galena (PbS) in Fm-3m, (110) surface, 8.3 Å film by HSE06@PBE => VBM depth below vacuum 5.05 eV; vs expt.: PbS (Fm-3m): ionisation energy 5 eV (photoemission threshold)
PbSnSeTe in R3m, (11-20) surface, 8.8 Å film by PBE => VBM depth below vacuum 4.54 eV
β-gallium(II) sulfide in P6$_3$/mmc, no. 194, freestanding sheet, 3 monolayers by PBE+D3(BJ) => VBM depth below vacuum 5.77 eV; vs expt.: GaS (P63/mmc): ionisation energy 6.5 eV
monoclinic Al1 As2 In4 P3 in Cm, no. 8, (010) surface, slab thickness = 8.3 Å by PBEsol => VBM depth below vacuum 5.24 eV
α-quartz silica in P3$_1$21, no. 152, (0001) surface, slab thickness = 7.4 Å by PBEsol+D3(BJ) => VBM depth below vacuum 8.47 eV; vs expt.: SiO2 (amorphous): ionisation energy 9.4 eV
rhombohedral Ga1 In1 S2 in R3m, no. 160, freestanding sheet, layer number N = 1 by vdW-DF (remark: doubtful) => VBM depth below vacuum 6.35 eV
rhombohedral As1 Ga1 In1 P1 in R3m, no. 160, (11$\bar{2}$0) surface, slab thickness = 8.3 Å by PBE+D3 => VBM depth below vacuum 5.14 eV
alpha-cristobalite-like carbon dioxide, (101) surface, slab thickness = 9.9 Å by LDA => VBM depth below vacuum 9.70 eV
rhombohedral C1 In2 Te1 in R3m, no. 160, (11$\bar{2}$0) surface, slab thickness = 5.9 Å by WC => VBM depth below vacuum 4.53 eV
monoclinic GaAlO3 in C2/m, (001) surface, 16.7 Å film by PBEsol => VBM depth below vacuum 6.69 eV
Pb4SnTe5 in R-3m, (11-20) surface, 9.1 Å film by HSE06 => VBM depth below vacuum 4.96 eV
NaBiSSe in R3m, (11-20) surface, 8.2 Å film by HSE06@PBE => VBM depth below vacuum 5.21 eV
TlBiSeTe in R3m, (11-20) surface, 4.4 Å film by HSE06@PBE => VBM depth below vacuum 5.07 eV
cubic Pd1 Sn1 Zr1 in F$\bar{4}$3m, no. 216, (110) surface, slab thickness = 4.5 Å by vdW-DF-cx => VBM depth below vacuum 4.10 eV
SnSiO4 in Pmn21, (100) surface, 8.9 Å film by PBEsol => VBM depth below vacuum 6.41 eV
ScB2N3 in C2/m, (110) surface, 7.6 Å film by PBEsol => VBM depth below vacuum 5.00 eV
BaAgO2 in Cmcm, (001) surface, 8.7 Å film by rev-vdW-DF2 => VBM depth below vacuum 4.39 eV
rhombohedral KCrS$_2$ (potassium chromium disulfide) in R$\bar{3}$m, no. 166, (11$\bar{2}$0) surface, slab thickness = 7.2 Å by LDA => VBM depth below vacuum 3.37 eV
rhombohedral As3 Ga5 P2 in R3m, no. 160, (11$\bar{2}$0) surface, slab thickness = 7.9 Å by PBEsol => VBM depth below vacuum 5.11 eV
tetragonal Mg1 Nb1 O6 Ta1 in P$\bar{4}$2$_1$m, no. 113, (100) surface, slab thickness = 9.5 Å by vdW-DF-cx => VBM depth below vacuum 7.80 eV
Sr2CaF6 in P-3m1, (11-20) surface, 5.9 Å film by LDA => VBM depth below vacuum 6.62 eV
rhombohedral Al1 As1 Ga1 Sb1 in R3m, no. 160, (11$\bar{2}$0) surface, slab thickness = 12.6 Å by HSE06 => VBM depth below vacuum 5.22 eV
monoclinic N1 O1 Ta1 in C2/m, no. 12, (100) surface, slab thickness = 18.7 Å by PBEsol => VBM depth below vacuum 6.87 eV
ZnSiCS, (11-20) film, about 8 Å thick (on the ordered crystal's own axes) by HSE06@PBE => VBM depth below vacuum 5.37 eV